Simulation summary

crystal, symmetry, system, functional, remark, result
CdO, Fm-3m, "Br substituting for O, 1 in 16", PBEsol+D3(BJ), doubtful: it includes the strain energy of another functional's geometry, substitution energy 2.50 eV
Hf2CuGe, P21/m, -, DFT-PBEsol, -, formation energy -0.51 eV/atom
(100) intermetallic VPd5 surface, Cmmm, 5.8 Å thick film, DFT (r2SCAN), -, surface energy 1.85 J/m2
Sn3AsTe2, C2/m, "(001) surface, 13.1 Å film", DFT-PBEsol, -, work function 4.62 eV
β-gallium selenide, -, "Li on the Ga site, 1 of 16 replaced", rVV10, -, lattice constant a 3.874 Å; lattice constant c 15.86 Å; mean distance from the doped site to its 4 nearest neighbours 2.527 Å; change in volume per atom -0.419 %
(101) intermetallic Ni3CuAl2 surface, P4/mmm, 8.2 Å thick film, vdW-DF-cx, -, calculated band gap 0.00 eV
intermetallic Co10Ni5Pt, Immm, -, DFT (r2SCAN), -, density 10.16 g/cm³; mean distance to the nearest neighbour 2.445 Å; lattice constant a 7.001 Å; lattice constant b 7.029 Å; lattice constant c 7.163 Å; mean distance from Pt to its 12 nearest neighbours 2.541 Å
ordered Rb2Zr0.5Ti0.5Sb2, I222, -, hybrid DFT (HSE06), -, mean distance from Zr to its 4 nearest neighbours 2.802 Å